{"formula": "Cs₃ZnF₅", "sg": "I4/mcm", "xc": "DFT (r2SCAN)", "magnetization M [μB per atom]": 0.00}
{"formula": "Ba3MnO5", "sg": "I4/mcm", "xc": "DFT (r2SCAN)", "volumetric mass density [g/cm³]": 5.84, "energy relative to the most stable decomposition products [meV/atom]": 44, "crystal binding energy relative to isolated atoms [eV per atom]": 5.27}
{"formula": "CaNi4In", "sg": "F-43m", "case": "(100) surface", "xc": "DFT (r2SCAN)", "remark": "on (100), nearest to Ni", "dissociation barrier of adsorbed NH₃ (r2SCAN) [eV]": 0.75, "r2SCAN saddle-point energy for NH₃ dissociation [eV]": -0.12, "E_ads(dissociated NH₃, adjacent fragments, r2SCAN) [eV]": -1.11}
{"formula": "monoclinic BaBiO3", "sg": "C2/m", "xc": "r²SCAN+rVV10", "bulk modulus [GPa]": 124, "measured": "bulk modulus 157 GPa (high-pressure X-ray diffraction)"}
{"formula": "(010)-oriented LuSc₂₂MoSe₂₄S₂₄ surface", "sg": "P1", "xc": "DFT (r2SCAN)", "γ_surf [J/m²]": 0.35}
{"formula": "TiCoGa₅", "sg": "P4/mmm", "case": "H at an interstitial site", "xc": "BEEF-vdW", "H binding energy (one added atom) [eV]": -1.00, "ΔV on adding one H atom [Å3]": 3.9, "change in total cell magnetisation on addition of one hydrogen atom [Bohr magnetons]": 0.00}
{"formula": "CaGa3Si", "sg": "I4mm", "xc": "DFT (r2SCAN)", "volume [Å³/atom]": 19.7}
{"formula": "Zn2Si5O12", "sg": "C2", "xc": "r²SCAN+rVV10", "volume [Å³/atom]": 13.4}
{"formula": "Ni₈CoGe₇Te₈O₄₈", "sg": "P312", "xc": "r²SCAN+U", "volume [Å³/atom]": 10.6}
{"formula": "Ba3HfO4(O2)", "sg": "P2/m", "xc": "a fit to the RPA's screening (on r²SCAN's bands)", "screening parameter [Å⁻¹]": 1.36}
{"formula": "Zr4Si4As2SeS", "sg": "P4mm", "xc": "DFT (r2SCAN)", "volumetric mass density [g/cm³]": 5.68, "energy relative to the most stable decomposition products [meV/atom]": 30, "crystal binding energy relative to isolated atoms [eV per atom]": 5.44, "D(EF) [per eV per atom]": 0.20}
{"formula": "SrCuSi", "sg": "Immm", "xc": "DFT (r2SCAN)", "volume [Å³/atom]": 22.7}